DFT results

Calculations on B on Mg's site next to a vacancy of Mg in MgO (space group Fm-3m) with HSE06 yield a (2+/1+) charge transition level above the VBM of 0.03 eV, a (2+/1+) charge transition level below the CBM of 6.51 eV, a (1+/0) charge transition level above the VBM of 0.33 eV, a (1+/0) charge transition level below the CBM of 6.21 eV, a (0/1−) charge transition level above the VBM of 0.65 eV and a (0/1−) charge transition level below the CBM of 5.89 eV. Calculations on a F_{O}-F_{i} pair in monoclinic zirconium dioxide (space group #14) with HSE06 (remark: F_O–F_i(+2) can rearrange into a lower defect; F_O–F_i can rearrange into a lower defect) yield a (2+/1+) charge transition level above the VBM of 0.42 eV and a (2+/1+) charge transition level below the CBM of 4.79 eV. With r2SCAN+rVV10 with HSE06 band edges, we obtain for an Al_{i} center in defect chalcopyrite CdAl2Te4 (remark: further charges may be stable) a (3+/2+) charge transition level above the VBM of 1.41 eV, a (3+/2+) charge transition level below the CBM of 1.17 eV, a (2+/1+) charge transition level above the VBM of 1.58 eV, a (2+/1+) charge transition level below the CBM of 1.00 eV, a (1+/0) charge transition level above the VBM of 2.54 eV and a (1+/0) charge transition level below the CBM of 0.04 eV. Calculations on Mn on Cu's site in Cu2O (space group Pn-3m) with HSE06 (remark: further charges may be stable) yield a (1+/0) charge transition level above the VBM of 1.37 eV and a (1+/0) charge transition level below the CBM of 0.66 eV. With HSE06, we obtain for a Si_{B} center in Mg8B5N10I (space group #74) (8h site at (0, 0.04, 0.65)) a (1+/0) charge transition level above the VBM of 2.32 eV, a (1+/0) charge transition level below the CBM of 1.61 eV, a (0/1−) charge transition level above the VBM of 3.02 eV and a (0/1−) charge transition level below the CBM of 0.91 eV. With r2SCAN with HSE06 band edges, we obtain for a H_{i} center in Ga2SiS (space group #122) a (1+/1−) charge transition level above the VBM of 1.31 eV and a (1+/1−) charge transition level below the CBM of 0.81 eV. With HSE06, we obtain for an Y_{i} center in strontium yttrium oxide (space group #227) (remark: further charges may be stable) a (3+/2+) charge transition level above the VBM of 4.31 eV, a (3+/2+) charge transition level below the CBM of 0.97 eV, a (2+/1+) charge transition level above the VBM of 5.15 eV and a (2+/1+) charge transition level below the CBM of 0.12 eV. With DD-RSH-CAM, we obtain for a Si_{Ga} center in ordered In0.25Ga0.75N (space group #8) (Wyckoff position 2a (0.5, 0, 0.5)) a (1+/0) charge transition level above the VBM of 2.43 eV and a (1+/0) charge transition level below the CBM of 0.02 eV.